DFT results

DD-r²SCAN gives interstitial Ca in diamond cubic Si in Fd-3m (in its lowest form at each charge) (remark: the spin is unsure) a defect relaxation volume for q = 0 of 18.8 Å³, a strain derivative of the formation energy in charge state 0 under tensile biaxial strain in the (001) plane of -147 meV/%, a strain sensitivity of the defect formation energy under [110] uniaxial tensile stress, signed minimum over orientations (q = 0) of -74 meV/% and a highest slope of formation energy vs. tensile strain among defect orientations, uniaxial stress along [110], charge 0 of -64 meV/%. DFT-r2SCAN predicts that a calcium–fluorine divacancy (V_Ca–V_F) in CaF2 in Fm-3m (most stable configuration of each charge state) (remark: not checked against measurements) has a defect relaxation volume in charge state -2 at EF = E_VBM of 17.1 Å³ and an Ω_rel for q = -2 with EF at the conduction-band minimum of -4.5 Å³. DFT-r2SCAN predicts that a vacancy of O in rhombohedral LaAlO3 in R-3c (in its lowest form at each charge) (remark: rough, as the host's stress is far from linear; not checked against measurements) has a defect relaxation volume in charge state +1 at EF = E_VBM of -0.7 Å³ and an Ω_rel for q = +1 with EF at the conduction-band minimum of -1.7 Å³. DFT-r2SCAN predicts that a vacancy of O next to interstitial H in rutile SnO2 in P42/mnm (in its lowest form at each charge) (remark: the pair may not be bound; not checked against measurements) has a defect relaxation volume in charge state +3 at EF = E_VBM of 3.7 Å³, an Ω_rel for q = +3 with EF at the conduction-band minimum of 29.4 Å³, a dE_f/dε_∥ ((001) biaxial strain, tension positive, charge state +3, EF = E_VBM) of 12 meV/%, a strain sensitivity of the defect formation energy under [100] uniaxial tensile stress, signed minimum over orientations (q = +3, Fermi level at VBM) of -24 meV/% and a maximum strain derivative of the defect formation energy over orientations, uniaxial tension along [100], charge state +3, Fermi level at the VBM of 29 meV/%. DFT-HSE06 gives an interstitial vanadium atom in zinc-blende SiGe in F-43m (atomically ordered alloy, minimum-energy site along the migration pathway) (remark: not checked against measurements) a defect relaxation volume in charge state +2 at EF = E_VBM of 10.8 Å³ and an Ω_rel for q = +2 with EF at the conduction-band minimum of 5.2 Å³. DFT-PBEsol predicts that Au on Sc's site in L12 Al3Sc in Pm-3m (remark: not checked against measurements) has a defect relaxation volume of 3.4 Å³, a biaxial strain coefficient of the defect formation energy ((001) plane, tensile positive), lowest value over all orientations of -37 meV/%, a (dE_f/dε_∥)_max over orientations, (001) biaxial strain, tension positive of -16 meV/%, a lowest slope of formation energy vs. tensile strain among defect orientations, uniaxial stress along [100] of -24 meV/% and a dE_f/dε for uniaxial stress ∥ [100] (ε > 0 in tension, max. over orientations) of -7 meV/%. DD-r²SCAN gives the oxygen–hydrogen complex (O_P–H_i) in GaP (most stable configuration of each charge state) (remark: not checked against measurements) a defect relaxation volume in charge state +2 at EF = E_VBM of 9.2 Å³, an Ω_rel for q = +2 with EF at the conduction-band minimum of 3.4 Å³, a min. slope of formation energy vs. (001) biaxial tensile strain across orientational variants of the defect, q = +2, EF = VBM of -86 meV/%, a maximum dE_f/dε over defect orientations for biaxial tensile strain in the (001) plane, q = +2, EF at the VBM of -7 meV/%, a strain sensitivity of the defect formation energy under [110] uniaxial tensile stress, signed minimum over orientations (q = +2, Fermi level at VBM) of -46 meV/% and a maximum strain derivative of the defect formation energy over orientations, uniaxial tension along [110], charge state +2, Fermi level at the VBM of 30 meV/%. DFT-r2SCAN predicts that iridium on a lattice site (Ir_Mo) in Mo (remark: the same calculation in PBEsol missed its lab check) has a defect relaxation volume of -1.5 Å³, a strain derivative of the formation energy under tensile biaxial strain in the (110) plane of 29 meV/% and a formation energy change per unit tensile strain under [100] uniaxial stress of 13 meV/%. DFT-PBEsol gives copper on a lattice site (Cu_W) in W (remark: this method missed its lab check) a defect relaxation volume of -3.0 Å³, a strain derivative of the formation energy under tensile biaxial strain in the (110) plane of 71 meV/% and a formation energy change per unit tensile strain under [100] uniaxial stress of 27 meV/%. DD-r²SCAN predicts that aluminum incorporated on the indium sublattice (Al_In) in c-In2O3 (most stable configuration of each charge state) (remark: not checked against measurements) has a defect relaxation volume for q = 0 of -11.5 Å³, a strain derivative of the formation energy in charge state 0 under tensile biaxial strain in the (001) plane of 132 meV/%, a strain sensitivity of the defect formation energy under [110] uniaxial tensile stress, signed minimum over orientations (q = 0) of 35 meV/% and a highest slope of formation energy vs. tensile strain among defect orientations, uniaxial stress along [110], charge 0 of 55 meV/%. DD-r²SCAN gives the boron–hydrogen complex (B_C–H_i) in 3C-SiC in F-43m (most stable configuration of each charge state) (remark: not checked against measurements) a defect relaxation volume in charge state +1 at EF = E_VBM of 6.1 Å³, an Ω_rel for q = +1 with EF at the conduction-band minimum of 5.8 Å³, a min. slope of formation energy vs. (001) biaxial tensile strain across orientational variants of the defect, q = +1, EF = VBM of -128 meV/%, a maximum dE_f/dε over defect orientations for biaxial tensile strain in the (001) plane, q = +1, EF at the VBM of -117 meV/%, a strain sensitivity of the defect formation energy under [110] uniaxial tensile stress, signed minimum over orientations (q = +1, Fermi level at VBM) of -117 meV/% and a maximum strain derivative of the defect formation energy over orientations, uniaxial tension along [110], charge state +1, Fermi level at the VBM of -19 meV/%. DD-r²SCAN gives the tungsten–vacancy complex (W_In–V_In) in ZnGaInO4 in P2/m (cation-ordered phase, lowest-total-energy configuration at each defect charge) (remark: not checked against measurements) a defect relaxation volume for q = 0 of 0.1 Å³, a strain derivative of the formation energy in charge state 0 under tensile biaxial strain in the (001) plane of 192 meV/% and a dE_f/dε (uniaxial stress ∥ [100], tensile ε > 0, q = 0) of 47 meV/%.